DFT results

1. SiGe (F-43m) with Ga on 6.25% of the Si sites (1.5×10²¹ cm⁻³), ordered alloy, periodic array of neutral dopants, at the undoped r2SCAN lattice, no spin-orbit coupling: HSE06 on r2SCAN geometries (remark: this method missed its lab check) optical effective mass of holes m*_opt 0.343 m_0, bare plasma frequency ωp 2.43 eV
2. non-crystalline SiO2 with 4.1 surface OH groups per square nanometer, reaction O-H* + MoCl5 → O-MoCl4* + HCl at a full inhibitor layer of acetic acid (bound by AcOH + OH* → C2H3O2* + H2O; 3.4 per nm²), A = 1.45 nm², P = 10 Pa: transition-state theory on HSE06-D3(BJ)//r2SCAN+rVV10 (remark: not checked against measurements; one patch of a glass that a learned potential made; the slab has a lower form; with estimated vibrations) log10 of the site-normalised net rate (s⁻¹) at 250 °C, parallel reactions not considered -14.5, log10 of the site-normalised net rate (s⁻¹) at 400 °C, parallel reactions not considered -11.4, log10 of the site-normalised net rate (s⁻¹) at 550 °C, parallel reactions not considered -9.4
3. gas-phase reaction GaH3 + H2O → GaH2(OH) + H2: r2SCAN-D4//PBE0-D3(BJ) (remark: not checked against measurements) enthalpy change of the reaction at 298 K -61.1 kJ mol⁻¹
4. Langmuir–Hinshelwood step Al(N(CH3)2)* + H* → Al* + HN(CH3)2* on RhAl(110) (Al/Rh termination): harmonic transition-state theory on r2SCAN+rVV10//rev-vdW-DF2 (remark: the same calculation in rev-vdW-DF2 missed its lab check on barriers; the saddle is only one stage's, and another may be higher; DFT didn't follow the whole path) log10(kf/s⁻¹) at 200 °C, per site at unit coverages -1.6, log10(kf/s⁻¹) at 300 °C, per site at unit coverages 0.8, log10(kf/s⁻¹) at 400 °C, per site at unit coverages 2.5, log10 kb (s⁻¹ per site, unit coverages) at 300 °C 10.8